Simulation summary

transition-state theory on optB88-vdW//r2SCAN+rVV10 (no better than guessing on published processes) run on bare Mo(110) versus amorphous Si3N4 with surface densities of 4.3 nm⁻² NH2 and 4.3 nm⁻² NH, initial uptake of Mo(CO)6 after the inhibitor benzotriazole (100 Pa; a full layer wherever it stays), under 10 Pa of precursor (remark: r2SCAN+rVV10 missed its lab check on sticking probabilities; first steps on ideal surfaces, not a film's selectivity; one patch of a glass that a learned potential made; the limits are for a further step that takes 1 s or no time; the slab has a lower form; this approach missed its lab check on selectivity; uptake on Mo(110) is rough) finished: lower limit of the common logarithm of the Mo(110)-to-Si3N4 uptake-rate ratio at 250 °C = 11.0, lower limit of the common logarithm of the Mo(110)-to-Si3N4 uptake-rate ratio at 350 °C = 6.8, upper bound for the uptake rate on Mo(110) relative to that on Si3N4, as log10, at 250 °C = 13.9, upper bound for the uptake rate on Mo(110) relative to that on Si3N4, as log10, at 350 °C = 12.2